Simulation summary

Calculations on L12 PtCu3 (+2.4% biaxial strain parallel to (001)) with DFT (LDA) yield a density of states within about 0.2 eV of the Fermi level of 0.455 states/eV per atom and a mean Fermi velocity of 5.801 10⁵ m/s. Calculations on CrSn2 (I4/mmm) with r2SCAN+SOC yield a density of states within about 0.2 eV of the Fermi level of 0.199 states/eV per atom. Calculations on Ni4Au (R-3m) (at 4 GPa) with DFT (LDA) yield a density of states within about 0.2 eV of the Fermi level of 1.618 states/eV per atom, a spin polarisation near the Fermi level of -75.41 % and a largest spin moment on one atom of 0.624 μB. Calculations on orthorhombic Cd2Ag3 (Immm) with DFT (LDA) yield a density of states within about 0.2 eV of the Fermi level of 0.257 states/eV per atom. With WC, we obtain for monoclinic InGaAl2N3Sb (Pm) a density of states within about 0.2 eV of the Fermi level of 0.196 states/eV per atom. Calculations on Sr2Ru4Ge2AsP (Amm2) (-1% biaxial strain in the (100) plane) with rev-vdW-DF2 yield a density of states within about 0.2 eV of the Fermi level of 0.448 states/eV per atom. With DFT (PBEsol), we obtain for tetragonal Co2Cu2Al (I4/mmm) a density of states within about 0.2 eV of the Fermi level of 1.025 states/eV per atom, a spin polarisation near the Fermi level of -60.35 %, a shear modulus (Hill average) of 74.57 GPa, a Young's modulus (Hill average) of 197.5 GPa, an elastic constant C11 of 235.8 GPa and an elastic constant C12 of 157.8 GPa. With AM05, we obtain for trigonal Nb4TaMo (P-3m1) a density of states within about 0.2 eV of the Fermi level of 1.264 states/eV per atom.